First-principles data

## gas-phase ligand exchange MoHCp(CO)3 + SiH2Cl2 → MoCpCl(CO)3 + SiH3Cl
PBE0-D3(BJ)//ωB97X-D3(BJ) results
remark: not checked against measurements; part of the path wasn't followed, so the barrier may be higher
singlet TS enthalpy relative to isolated reactants (T = 298 K): 152.9 kJ mol⁻¹

## reaction of TaBr₃I₂ with HI to form TaBr₂I₃ and HBr in the gas phase
ωB97M-V//ωB97X-D3(BJ) results
remark: this method missed its lab check on activation energies
singlet TS enthalpy relative to isolated reactants (T = 298 K): 29.1 kJ mol⁻¹

## protolytic cleavage of a ligand from HfI₄ by (CH₃)₃CNH₂ yielding Hf((CH₃)₃CNH)I3 and HI in the gas phase
PBE0-D3(BJ)//ωB97X-D3(BJ) results
remark: the same calculation in ωB97M-V missed its lab check on activation energies; the saddle lies below the separated products
singlet TS enthalpy relative to isolated reactants (T = 298 K): 45.1 kJ mol⁻¹

## protolysis MoO₂I₂ + HN(CH₃)₂ → MoO₂(N(CH₃)₂)I + HI (gas phase)
r²SCAN-D4//ωB97X-D3(BJ) results
remark: the same calculation in ωB97M-V missed its lab check on activation energies
singlet TS enthalpy relative to isolated reactants (T = 298 K): 12.8 kJ mol⁻¹

## the gas-phase ligand exchange VCl4 + SiH(CH3)3 → VHCl3 + SiCl(CH3)3
PW6B95-D3(BJ)//ωB97X-D3(BJ) results
remark: not checked against measurements
activation enthalpy at 298 K relative to the separated reactants on the doublet surface: 68.5 kJ mol⁻¹

## gas-phase abstraction Rh(EtCp)(cod) + H → Rh(cyclo[CH2CH2CHCHCH2CHCHCH])(EtCp) + H2, cod: 1,5-cyclooctadiene
PBE0-D3(BJ)//ωB97X-D3(BJ) results
remark: the same calculation in ωB97M-V missed its lab check on activation energies
activation enthalpy at 298 K relative to the separated reactants on the doublet surface: -1.2 kJ mol⁻¹

## Sc(N(CH₃)₂)3(g) + H(g) → Sc(CH₃NCH₂)(N(CH₃)₂)2(g) + H₂(g)
r²SCAN-D4//ωB97X-D3(BJ) results
remark: the same calculation in ωB97M-V missed its lab check on activation energies
activation enthalpy at 298 K relative to the separated reactants on the doublet surface: -66.1 kJ mol⁻¹

## the gas-phase abstraction Al(C2H5)3 + O → Al(CH3CH)(C2H5)2 + OH
ωB97M-V//ωB97X-D3(BJ) results
remark: this method missed its lab check on activation energies; the saddle lies below the separated products
Δ‡H at 298 K (triplet PES, referenced to separated reactants): -150.5 kJ mol⁻¹

## gas-phase abstraction Al(N(CH₃)₂)3 + NH₂ → Al(CH₃NCH₂)(N(CH₃)₂)2 + NH₃
PBE0-D3(BJ)//ωB97X-D3(BJ) results
remark: the same calculation in ωB97M-V missed its lab check on activation energies; the saddle lies below the separated products
activation enthalpy at 298 K relative to the separated reactants on the doublet surface: -122.3 kJ mol⁻¹

## reaction of RuCl₂(CO)₃ with HCOOH to form Ru(HCOO)Cl(CO)₃ and HCl in the gas phase
r²SCAN-D4//ωB97X-D3(BJ) results
remark: the same calculation in ωB97M-V missed its lab check on activation energies
singlet TS enthalpy relative to isolated reactants (T = 298 K): -41.6 kJ mol⁻¹

## the gas-phase abstraction Ir(Me-amd)(CO)2 + NH2 → Ir(CH3NC(CH2)NCH3)(CO)2 + NH3, Me-amd: N,N'-dimethylacetamidinate
ωB97M-V//ωB97X-D3(BJ) results
remark: this method missed its lab check on activation energies
activation enthalpy at 298 K relative to the separated reactants on the doublet surface: 28.5 kJ mol⁻¹

## the gas-phase oxidative addition Rh(CH2CHCH2)(CO) + SiH2Cl2 → Rh(CH2CHCH2)(SiH2Cl)Cl(CO)
PBE0-D3(BJ)//ωB97X-D3(BJ) results
remark: the same calculation in ωB97M-V missed its lab check on activation energies; part of the path wasn't followed, so the barrier may be higher; a lower saddle may exist
singlet TS enthalpy relative to isolated reactants (T = 298 K): -63.0 kJ mol⁻¹

## ligand-exchange pathway from SiHCl₃ + SiH₄ to SiH₂Cl₂ + SiH₃Cl in the gas phase
r²SCAN-D4//ωB97X-D3(BJ) results
remark: not checked against measurements
singlet TS enthalpy relative to isolated reactants (T = 298 K): 178.6 kJ mol⁻¹

## protolytic ligand exchange Al(CH₃CH(CH₃)O)(CH₃)₂ + HI → Al(CH₃CH(CH₃)O)(CH₃)I + CH₄ in the gas phase
PBE0-D3(BJ)//ωB97X-D3(BJ) results
remark: the same calculation in ωB97M-V missed its lab check on activation energies
singlet TS enthalpy relative to isolated reactants (T = 298 K): -3.3 kJ mol⁻¹

## reaction of Ti(CH₃O)₂Br₂ with CH₃OH to form Ti(CH₃O)₃Br and HBr in the gas phase
r²SCAN-D4//ωB97X-D3(BJ) results
remark: the same calculation in ωB97M-V missed its lab check on activation energies; the saddle lies below the separated products
singlet TS enthalpy relative to isolated reactants (T = 298 K): -10.2 kJ mol⁻¹

## ligand-exchange pathway from SnCl₄ + SiF₄ to SnCl₃F + SiClF₃ in the gas phase
PBE0-D3(BJ)//ωB97X-D3(BJ) results
remark: not checked against measurements
singlet TS enthalpy relative to isolated reactants (T = 298 K): 122.7 kJ mol⁻¹